crystal; system; method; shortest bond length O-Hf [Å]; longest bond length O-Hf [Å]; bond length O-Ti (to the adsorbate) [Å]
clean monoclinic HfO2(-111) surface; "surface O atom (bonded to 2 Hf, and to Ti of the adsorbate; 0.1 Å above the adsorbate-free surface's top heavy atom) beside intact adsorbed TiCl4, coverage 0.76 × 10¹⁴ cm⁻²"; r2SCAN+rVV10; 2.13; 2.32; 1.75